Calculated properties

Formula; Method; Result
cubic LiCl (100) on tetragonal CuGaS2 (101), lattice match 2; r2SCAN+rVV10 with HSE06 band edges; "valence-band edge of LiCl above that of CuGaS2 -2.79 eV; conduction-band edge of LiCl above that of CuGaS2 2.92 eV"
cubic BaF2 (110) on cubic SnTe (110), lattice match 2; r2SCAN+rVV10 with HSE06 band edges; "valence-band edge of BaF2 above that of SnTe -5.27 eV; conduction-band edge of BaF2 above that of SnTe 3.31 eV"
tetragonal Ca4Bi2O (001) on cubic BaSnO3 (100); r2SCAN+rVV10 with HSE06 band edges; "valence-band edge of Ca4Bi2O above that of BaSnO3 4.10 eV; conduction-band edge of Ca4Bi2O above that of BaSnO3 2.44 eV"
cubic CeO2 (111) on hexagonal Sr3GaN3 (0001); r2SCAN+rVV10 with HSE06 band edges; "valence-band edge of CeO2 above that of Sr3GaN3 -2.17 eV; conduction-band edge of CeO2 above that of Sr3GaN3 -0.109 eV"